DFT results

Crystal & Symmetry & Functional & Result \\
\hline
cubic Na8Li(CN2)3(N3)3 & Pm-3m, No. 221 & r²SCAN & static dielectric constant 8.7 \\
hexagonal Rb2W3Mo3Te3Se3 & P-6, No. 174 & r²SCAN+rVV10 & formation energy -0.60 eV per atom \\
cubic CsBaP & F-43m, No. 216 & r²SCAN & shear modulus 5 GPa; Young's modulus 15 GPa \\
hexagonal Ti6O9(BO3)N & P-6, No. 174 & r²SCAN & hydrostatic piezoelectric coefficient 0.0 pC/N; largest piezoelectric shear coefficient 1.5 pC/N; largest coupling of a shear thickness vibration 0.1 % \\